DFT results

Compound  Space group  Functional  Result
FeNi9Pt2  P4/mmm, tetragonal  r²SCAN  mean atoms-in-molecules (AIM) basin volume for Fe 10.2 Å3; mean atoms-in-molecules (AIM) basin volume for Ni 10.6 Å3; mean atoms-in-molecules (AIM) basin volume for Pt 16.6 Å3
HfZrRuRh  F-43m, cubic  r²SCAN  mean atoms-in-molecules (AIM) basin volume for Hf 13.4 Å3; mean atoms-in-molecules (AIM) basin volume for Zr 13.0 Å3; mean atoms-in-molecules (AIM) basin volume for Ru 21.7 Å3; mean atoms-in-molecules (AIM) basin volume for Rh 20.9 Å3
AuSiTe  Pnma  r²SCAN+rVV10  mean atoms-in-molecules (AIM) basin volume for Au 26.3 Å3; mean atoms-in-molecules (AIM) basin volume for Si 14.2 Å3; mean atoms-in-molecules (AIM) basin volume for Te 37.3 Å3
Au7Al2Sn2  P-1  r²SCAN  mean atoms-in-molecules (AIM) basin volume for Au 22.8 Å3; mean atoms-in-molecules (AIM) basin volume for Al 6.8 Å3; mean atoms-in-molecules (AIM) basin volume for Sn 20.6 Å3
NbRuRhZn  F-43m  r²SCAN  mean atoms-in-molecules (AIM) basin volume for Nb 12.4 Å3; mean atoms-in-molecules (AIM) basin volume for Ru 17.2 Å3; mean atoms-in-molecules (AIM) basin volume for Rh 17.2 Å3; mean atoms-in-molecules (AIM) basin volume for Zn 11.2 Å3
Pd5AlSn  P4/mmm, tetragonal  r²SCAN  mean atoms-in-molecules (AIM) basin volume for Pd 18.2 Å3; mean atoms-in-molecules (AIM) basin volume for Al 5.7 Å3; mean atoms-in-molecules (AIM) basin volume for Sn 15.7 Å3
TiP2O7  Pa-3  r²SCAN  mean atoms-in-molecules (AIM) basin volume for Ti 6.7 Å3; mean atoms-in-molecules (AIM) basin volume for P 2.7 Å3; mean atoms-in-molecules (AIM) basin volume for O 16.8 Å3
Sr4As2Te  Fd-3m  r²SCAN+rVV10  mean atoms-in-molecules (AIM) basin volume for Sr 24.2 Å3; mean atoms-in-molecules (AIM) basin volume for As 55.8 Å3; mean atoms-in-molecules (AIM) basin volume for Te 79.0 Å3
Ca5LaIn6  Cmmm, orthorhombic  r²SCAN  mean atoms-in-molecules (AIM) basin volume for Ca 15.6 Å3; mean atoms-in-molecules (AIM) basin volume for La 26.5 Å3; mean atoms-in-molecules (AIM) basin volume for In 40.1 Å3
ordered Nb2W0.5Mo2.5  P4/mmm, tetragonal  r²SCAN  mean atoms-in-molecules (AIM) basin volume for Nb 14.9 Å3; mean atoms-in-molecules (AIM) basin volume for W 17.1 Å3; mean atoms-in-molecules (AIM) basin volume for Mo 17.6 Å3
Sc4InAl3  Pmma  r²SCAN  mean atoms-in-molecules (AIM) basin volume for Sc 13.0 Å3; mean atoms-in-molecules (AIM) basin volume for In 29.5 Å3; mean atoms-in-molecules (AIM) basin volume for Al 26.3 Å3
La4ZnGaN  Cmcm, orthorhombic  r²SCAN  mean atoms-in-molecules (AIM) basin volume for La 26.3 Å3; mean atoms-in-molecules (AIM) basin volume for Zn 35.8 Å3; mean atoms-in-molecules (AIM) basin volume for Ga 38.4 Å3; mean atoms-in-molecules (AIM) basin volume for N 15.2 Å3